{"compound": "LaYCu₂O₂Te₂", "space_group": "P4mm", "system": "neutral oxygen vacancy (V_O), cell size N_atoms = 32", "method": "evGW0@r2SCAN", "computed maximum bandgap in the neighbourhood of the Fermi energy [eV]": 1.306, "computed gap between the highest occupied and lowest unoccupied levels [eV]": 1.306}
{"compound": "SrBiAsO5", "space_group": "P-1", "system": "Cl substituting for O (site 5 of 5), 1 in 30", "method": "DFT (r2SCAN)", "total magnetic moment per cell [μB]": 1, "highest spin magnetic moment among all atomic sites [μB]": 0.166}
{"compound": "RhPt₂Cu₈", "space_group": "C2/m", "method": "hybrid DFT (HSE06)", "density of electronic states g(E) within roughly 0.4 eV on either side of the Fermi level [states/eV per atom]": 0.260}
{"compound": "FrLiHgSe2", "space_group": "I-4m2", "system": "(100) surface, 8.8 Å film", "method": "HSE03", "ionization potential [eV]": 5.34}
{"compound": "TaCo₄Cu", "space_group": "F4̄3m", "system": "iron on the copper site (Fe_Cu), site fraction 1/4", "method": "DFT (r2SCAN)", "energy of substitution [eV]": -0.38}
{"compound": "TlHgInCl6", "space_group": "P312", "method": "DFT (r2SCAN)", "bulk elastic modulus [GPa]": 20}
{"compound": "Zn₄STe₃", "space_group": "P1", "system": "neutral tellurium vacancy (V_Te) (site 2 of 3), 32-atom cell, chemical potentials of the pure elements", "method": "DFT-PBEsol", "ΔEf [eV]": 3.02}
{"compound": "Fe₂CoGe", "space_group": "F4̄3m", "system": "manganese on the cobalt site (Mn_Co), site fraction 1/8", "method": "DFT-PBEsol", "energy of substitution [eV]": 0.36}
{"compound": "Na₂Li₂RuO₄", "space_group": "C2/m", "system": "platinum on the lithium site (Pt_Li), site fraction 1/6", "method": "r2SCAN+rVV10", "remark": "not the ground state", "total magnetic moment per cell [μB]": 7, "highest spin magnetic moment among all atomic sites [μB]": 1.387}
{"compound": "SrRh₂Sn₂", "space_group": "Cmme", "system": "bismuth on the tin site (Bi_Sn) (5-fold site), site fraction 1/12", "method": "DFT (r2SCAN)", "density of electronic states g(E) within roughly 0.4 eV on either side of the Fermi level [states/eV per atom]": 0.575}
{"compound": "(001)-oriented scheelite-type lithium scandium tetrafluoride surface", "system": "10.0 Å thin film", "method": "hybrid DFT (HSE06)", "electron affinity χ [eV]": 2.31}
{"compound": "Pd2S3", "space_group": "Pmmn", "system": "sheet, 2 layers", "method": "DFT (r2SCAN)", "ionization potential [eV]": 5.13}
{"compound": "Y2PtIn", "system": "(110) film, about 10 Å thick (on the ordered crystal's own axes), with Al for the outermost In", "method": "rev-vdW-DF2", "electron work function [eV]": 3.54}
{"compound": "Ba4Ga3Ge", "space_group": "Pmm2", "system": "neutral Ga vacancy (site 2 of 3), 32-atom cell", "method": "DFT (r2SCAN)", "largest host-atom relaxation distance [Å]": 0.214}
{"compound": "D019 WCo3", "space_group": "P63/mmc", "system": "As substituting for W, 1 in 6", "method": "SevenNet-l3i5 (machine-learned potential)", "energy of substitution [eV]": 0.71}
{"compound": "Zn₂SiO₅", "space_group": "Imm2", "system": "boron on the silicon site (B_Si), site fraction 1/4", "method": "DFT-PBEsol", "remark": "doubtful", "energy of substitution [eV]": 2.93}